First-principles data

Crystal	Space group	Method	Result
lithium rhodium silicide Li2RhSi2	I41/amd	DFT-r2SCAN	magnetic moment per atom 0.0 μ_B/atom
RbNaMg2F6	Cmc21	DFT-r2SCAN	magnetic moment per atom 0.0 μ_B/atom
strontium aluminum silicide SrAl6Si4	R-3c	DFT-r2SCAN	magnetic moment per atom 0.0 μ_B/atom
intermetallic ScZrBeAl3	R-3m	DFT-r2SCAN	ρ 3.75 g/cm³; decomposition energy ΔE_d (compound minus competing phases) 34 meV/atom; E_coh per atom 4.52 eV/atom; electronic DOS g(E_F) 0.65 per eV per atom